First-principles data

clean Ru(0001), surface Ru atom (bonded to 9 Ru, and to O of the adsorbate; level with the adsorbate-free surface's top heavy atom) beside reacted AlMe2(OiPr) (split into C4H10AlO (on Ru) and CH3 (on Ru)), adsorbed at an areal density of 0.99/nm² by PBEsol ΔSCF on r²SCAN+rVV10 geometries (remark: its lab check passed, but had no case like this; other products may be lower) → Ru 3d5/2 core-level binding energy (CLBE, Fermi-level reference, aligned to one measured peak) 279.95 eV, Ru 3d5/2 chemical shift referenced to the substrate's own Ru 3d5/2 line -0.05 eV
bare RuAl(110) surface, surface Ru atom (bonded to 6 Al and 4 Ru, and to N of the adsorbate; 0.2 Å above the adsorbate-free surface's top heavy atom; one of 2 alike) beside intact adsorbed Zr(NMe2)4, adsorbed at an areal density of 1.00/nm² by r²SCAN ΔSCF on r²SCAN+rVV10 geometries (remark: its lab check passed, but had no case like this; its calibration, in a metal, may not carry over) → Ru 3d5/2 core-level binding energy (CLBE, Fermi-level reference, aligned to one measured peak) 278.99 eV